Calculated properties

Calculations on KAuCdS₂(010) surface (space group P2/c, #13) (film 21.4 angstroms in thickness) with DFT-HSE06 yield a calculated minimum vertical band gap of 3.174 eV.
With r2SCAN+D4, we obtain for a strontium-for-rubidium substitution (Sr_Rb) (7-fold site) in Rb₂LiAsO₄ (space group P2₁, #4) (substitution level 1/8) a total spin moment per cell of 1 μ_B and a maximum site-projected spin moment of 0.241 μ_B.